First-principles data

Fe38O39 (space group P-1) / r2SCAN+U / volume 10 Å³ per atom
BaCaTe4 (space group P4/nbm) / r2SCAN / volume 35 Å³ per atom
CuSn2As3 (space group Cc) / r2SCAN / volume 26 Å³ per atom
AlGaMgSe4 (space group I-4) / r2SCAN+rVV10 / volume 25 Å³ per atom
Co2U3Si7 (space group Cmmm) / r2SCAN / volume 16 Å³ per atom
TaTi2Ge2 (space group P4/mbm) / r2SCAN / volume 16 Å³ per atom
WTbB4 (space group Pbam) / r2SCAN / volume 11 Å³ per atom
Ti2PbO6 (space group C2/m) / HSE06 / volume 12 Å³ per atom
Ca2As2O7 (space group C2) / r2SCAN / volume 14 Å³ per atom
InSbTe3 (space group R3m) / r2SCAN+rVV10 / volume 32 Å³ per atom
HgZnSe2 (space group R3m) / r2SCAN+rVV10 / volume 26 Å³ per atom
Al5Mn2 (space group P63/mmc) / r2SCAN / volume 15 Å³ per atom